Q: What does PBE against the same structure give for NaInF₄ (sodium indium fluoride) in I4₁/amd (compare: structure)?
A: The energy in PBE above the lower structure in its try's report is 34 meV per atom.

Task: estimate the PBE against the same structure result for Y2Te3 in R-3m (compare: structure).
Answer: energy in PBE above the lower structure in its try's report 64 meV per atom